{"compound": "WFeB", "space_group": "Pnma, #62", "method": "r²SCAN", "energy of formation [eV/atom]": -0.3}
{"compound": "Ti8O13", "space_group": "R-3, #148", "method": "r²SCAN", "energy of formation [eV/atom]": -3.2}
{"compound": "GaTi3N4", "space_group": "Pm-3m, #221", "method": "r²SCAN", "energy of formation [eV/atom]": -1.4}
{"compound": "RhAuBi4", "space_group": "P2_1/c, #14", "method": "r²SCAN+rVV10", "energy of formation [eV/atom]": -0.1}
{"compound": "CuHg2AlTe4", "space_group": "Pmn2_1, #31", "method": "r²SCAN+rVV10", "energy of formation [eV/atom]": -0.3}
{"compound": "LiMgPtGe", "space_group": "F-43m, #216", "method": "PBEsol", "energy of formation [eV/atom]": -0.6}
{"compound": "TiNb4Mo3", "space_group": "P4/mmm, #123", "method": "r²SCAN", "energy of formation [eV/atom]": -0.1}
{"compound": "HfOsSi", "space_group": "Ima2, #46", "method": "r²SCAN", "energy of formation [eV/atom]": -0.9}
{"compound": "AgPtF6", "space_group": "P-1", "method": "r²SCAN", "energy of formation [eV/atom]": -1.5}
{"compound": "Th3Si2", "space_group": "P4/mbm", "method": "r²SCAN", "energy of formation [eV/atom]": -0.7, "experiment": "formation enthalpy = -284.9 kJ/mol (tetragonal, 298 K)"}
{"compound": "Y4Sb3", "space_group": "R-3m, #166", "system": "spin-paired calculation", "method": "optB86b-vdW", "energy of formation [eV/atom]": -0.9}
{"compound": "Bi2SeS2", "space_group": "R-3m, #166", "method": "rev-vdW-DF2", "energy of formation [eV/atom]": -0.4}